Simulation summary

Task: estimate the r2SCAN result for Al2 Ba1 Ca2 Ga2 (R-3m).
Answer: formation enthalpy -0.38 eV per atom

Task: estimate the PET-OMAD-S (machine-learned potential) result for Hg1 S2 Zr1 (R-3m).
Answer: formation enthalpy -1.16 eV per atom

Q: What does HSE06 give for Ge1 Pb11 (P31m) (remark: doubtful: it includes the strain energy of another functional's geometry)?
A: The formation enthalpy is 0.28 eV per atom.

Q: What does HSE06 give for Cd1 Co3 O4 (R-3m) (remark: doubtful: it includes the strain energy of another functional's geometry)?
A: The formation enthalpy is -1.25 eV per atom.

Q: What does PET-OMat-S (machine-learned potential) give for Ba1 Gd1 Ge2 (Cmcm)?
A: The formation enthalpy is -0.70 eV per atom.

Q: What does vdW-DF give for Co1 Ir1 Nb2 (R-3m) (remark: doubtful: it includes the strain energy of another functional's geometry)?
A: The formation enthalpy is -0.12 eV per atom.

Q: What does MS-B86bl give for VMoNbS6 (Cm) (remark: doubtful: it includes the strain energy of another functional's geometry)?
A: The formation enthalpy is -0.82 eV per atom.

Task: estimate the r2SCAN result for Cu2 In3 Sn2 (C2/m).
Answer: formation enthalpy 0.09 eV per atom